- alpha-quartz SiO2 [P3221], C on O's site next to P on Si's site, charge 0, spin 1/2, about C1 symmetry, nucleus: O with 2 Si at 1.61 to 1.63 Å, 2.81 Å from the atom with the most spin: HSE06 isotropic part of the ¹⁷O hyperfine tensor -4.56 MHz, uniaxial hyperfine constant b of the oxygen-17 nucleus (A∥ = a + 2b) -4.26 MHz, ¹⁷O NQCC -5.20 MHz, electric field gradient asymmetry parameter 0.29, spin-up minus spin-down electron count in the atom's Voronoi cell 0.024 electrons, s-orbital spin population in the atom's PAW sphere 0.001 electrons
- HfZrO4 [Pc], Ge on Hf's site, polar orthorhombic phase, Hf and Zr in alternate (001) planes, charge -1, spin 1/2, about C1 symmetry, nucleus: O with 1 Hf at 2.09 Å, 2 Zr at 2.10 to 2.22 Å and 1 Ge at 2.39 Å, 2.39 Å from the atom with the most spin: HSE06 (remark: this charge is never the stable one) isotropic part of the ¹⁷O hyperfine tensor -26.0 MHz, uniaxial hyperfine constant b of the oxygen-17 nucleus (A∥ = a + 2b) -6.34 MHz, ¹⁷O NQCC -0.97 MHz, electric field gradient asymmetry parameter 0.68, spin-up minus spin-down electron count in the atom's Voronoi cell 0.046 electrons, s-orbital spin population in the atom's PAW sphere 0.003 electrons
- monoclinic HfO2 [P21/c], interstitial F next to interstitial H, charge -1, spin 1/2, about C1 symmetry, nucleus: O with 4 Hf at 2.14 to 2.27 Å, 2.15 Å from the atom with the most spin: r2SCAN on HSE06 geometries (remark: this charge is never the stable one; in a test radical the isotropic part was over 25% off the all-electron value) isotropic part of the ¹⁷O hyperfine tensor -6.65 MHz, uniaxial hyperfine constant b of the oxygen-17 nucleus (A∥ = a + 2b) -6.33 MHz
- alpha-aluminium oxide, complex of a vacant O site and a F dopant on an O site, charge 0, spin 1/2, about C1 symmetry, nucleus: O with 4 Al at 1.85 to 2.02 Å, 3.05 Å from the atom with the most spin: HSE06 isotropic part of the ¹⁷O hyperfine tensor -40.5 MHz, uniaxial hyperfine constant b of the oxygen-17 nucleus (A∥ = a + 2b) -5.39 MHz, ¹⁷O NQCC 2.58 MHz, electric field gradient asymmetry parameter 0.48, spin-up minus spin-down electron count in the atom's Voronoi cell 0.039 electrons, s-orbital spin population in the atom's PAW sphere 0.004 electrons